Crystal & Case & Theory & Remark & NQCC C_Q for ¹⁷O [MHz] \\
\hline
amorphous In-Ga-Zn oxide (In:Ga:Zn = 1:4:1) & O atom (bonded to 1 In, 2 Ga and 1 Zn; to 1 In and 2 Ga without the defect; 3.96 Å from the defect) at an O vacancy holding two H (charge +2; as one H on metal and a hydroxyl; the missing O was bonded to 2 Ga and 1 Zn; nearest metals Ga at 1.8 Å, Ga at 1.9 Å, Zn at 2.6 Å, Ga at 2.9 Å and Ga at 3.7 Å) & HSE06 on r²SCAN geometries & such values missed their lab check; a learned potential made the glass & 1.96 \\